## amorphous ternary oxide containing indium and gallium in a mole ratio of 1 to 1, O atom (bonded to 3 Ga; 2.70 Å from the defect) at an O vacancy holding two H (charge 0; as two H on metals; the missing O was bonded to 1 In and 2 Ga; nearest metals Ga at 1.9 Å, Ga at 2.0 Å, In at 2.2 Å, In at 3.2 Å and Ga at 3.2 Å)
r2SCAN results
remark: such values missed their lab check; a learned potential made the glass
electric quadrupole coupling constant C_Q of the O-17 nucleus: 5.99 MHz
quadrupolar asymmetry parameter η_Q: 0.28

## gas-phase ion-pair formation e⁻ + InH(OMe) → InH⁺ + OCH3⁻ + e⁻
CCSD(T)//ωB97X-D3(BJ) results
remark: not checked against measurements
thermochemical threshold at 0 K: 8.32 eV

## Al(CH3)2F adsorbed on Rh(111)
r2SCAN+rVV10//rev-vdW-DF2 results
remark: the same calculation in rev-vdW-DF2 missed its lab check on binding energies; some starts fell apart, so it may be short-lived; the slab's lower magnetic state isn't used
ΔG_ads (harmonic approximation, 200 °C, 10 Pa): -1.09 eV
ΔG_ads (harmonic approximation, 300 °C, 10 Pa): -0.82 eV
ΔG_ads (harmonic approximation, 400 °C, 10 Pa): -0.55 eV

## TiOsSi [Ima2, no. 46], crystal structure from r2SCAN, cell edges c, a, b in order of increasing length
HSE06 + Boltzmann transport with a constant mean free path results
remark: not checked against measurements
Δρ_⊥/ρ_0 (orbital, averaged over three axes, Bλ = 100 T·nm): 1.8 %
Δρ_⊥/ρ_0 (orbital, averaged over three axes, Bλ = 1000 T·nm): 56 %
ordinary (orbital) longitudinal magnetoresistance averaged over three axes at a field–mean-free-path product of 100 T nm: 0.43 %
ordinary (orbital) longitudinal magnetoresistance averaged over three axes at a field–mean-free-path product of 1000 T nm: 9.1 %

## SiO2(101) surface (α-cristobalite) bearing 4.9 OH/nm² as single silanols, reaction O-AlMeCl* + H2O → O-AlCl(OH)* + CH4 (co-reactant's ligand exchange; following O-H* + AlMe2Cl → O-AlMeCl* + CH4; the grafted Al is bonded to one O and one OH of the surface), lateral cell area of 1.63 nm²
r2SCAN+rVV10 results
lower bound on the imaginary frequency of the transition state: 1070 cm⁻¹

## amorphous In-Zn oxide (In:Zn = 1:2), In atom (with a share of the trapped electrons; neighbours O at 2.16, 2.16 and 2.28 Å; nearest metal Zn at 2.73 Å; 3.01 Å from the defect) at interstitial H (charge -1; as a hydroxyl; nearest metals In at 2.6 Å, Zn at 2.7 Å, In at 2.8 Å, Zn at 2.8 Å and Zn at 2.9 Å)
LAK ΔSCF on r2SCAN geometries results
remark: not checked against measurements; a learned potential made the glass; metals trap two of the electrons, and in HSE06 such forms are almost never as stable as charge +1; includes a lasting rearrangement of the glass; without the cell's charged background, about 0.2 eV higher per unit of positive charge
In 3d binding energy relative to the average for indium in the defect-free film: 0.30 eV

## a-InGaZnO (In:Ga:Zn = 1:3:2), Ga atom (bonded to 4 O at 1.80 to 1.87 Å) (the lower in coupling of 2 such), quenched structure 7, no defects
r2SCAN with semicore states results
remark: such values missed their lab check; a learned potential made the glass
⁷¹Ga QCC (C_Q): -12.8 MHz

## free pair of neutral beryllium and krypton atoms, lowest-energy state found, with respect to the isolated atoms
scalar-relativistic PBE0 results
remark: not checked against measurements
pair interaction energy at an interatomic distance of 0.1 Å: 10006.9 eV
pair interaction energy at an interatomic distance of 0.125 Å: 6930.1 eV
pair interaction energy at an interatomic distance of 0.15 Å: 5009.6 eV
pair interaction energy at an interatomic distance of 0.2 Å: 2873.4 eV
pair interaction energy at an interatomic distance of 0.25 Å: 1824.9 eV
pair interaction energy at an interatomic distance of 0.3 Å: 1253.4 eV

## MgO [Fm-3m], V on Mg's site, neutral, 3 unpaired electrons, 1e20 defects/cm³
PBEsol (partly with r2SCAN force constants) + T-matrix and Boltzmann transport results
remark: the same calculation in r2SCAN missed its lab check; leaves out scattering by the defect's spin or reorientation
mean defect scattering rate of 2 THz phonons: 0.20 ns⁻¹
mean defect scattering rate of 3 THz phonons: 0.96 ns⁻¹
mean defect scattering rate of 4 THz phonons: 2.9 ns⁻¹
mean defect scattering rate of 6 THz phonons: 17 ns⁻¹
mean defect scattering rate of 8 THz phonons: 41 ns⁻¹
mean defect scattering rate of 12 THz phonons: 43 ns⁻¹

## bare (0001) face of ruthenium, tris(dimethylamino)silane adsorbed on a full inhibitor layer of (dimethylamino)trimethylsilane (bound by SiMe3(NMe2) → SiC5H14N* + ½ H2; 1.9 per nm²), less one molecule per cell,, in-plane cell area 1.57 nm², pressure of the gas 10 Pa
transition-state theory on r2SCAN+rVV10 results
remark: not checked against measurements; with estimated vibrations
log10 of the equilibrium site occupancy (fraction of sites) by the intact molecule at 250 °C, neglecting reactions: -1.7

## amorphous InGaZnO4 (cooled at 3 K/ps), Ga atom (bonded to 4 O at 1.82 to 1.87 Å), defect-free, quenched sample 2
r2SCAN results
remark: such values missed their lab check; a learned potential made the glass
⁷¹Ga QCC (C_Q): 12.5 MHz
quadrupolar asymmetry parameter η_Q: 0.57

## F-terminated α-Al2O3(0001) (10.2 F/nm²), reaction Al* + 3 F* + Sn(acac)2(g) → Al vacancy + AlF2(acac)(g) + SnF(acac)(g) at a top Al atom (originally bonded to 3 F and 3 O), 1.37 nm² supercell with the surface rebuilt
rev-vdW-DF2//r2SCAN+rVV10 results
remark: r2SCAN+rVV10 missed its lab check on which materials etch; the starting site has a lower form; the surface has many rebuilt forms, and lower ones may exist
net reaction energy per atom removed: 2.73 eV